Simulation summary

Q: What does DFT-r2SCAN give for a sulfur-for-nitrogen substitution (S_{N}) (site 1 of 4) in Pb3Si3N8 (C2) (12.5% S doping)?
A: The density of states within about 0.4 eV of the Fermi level is 0.180 states/eV per atom.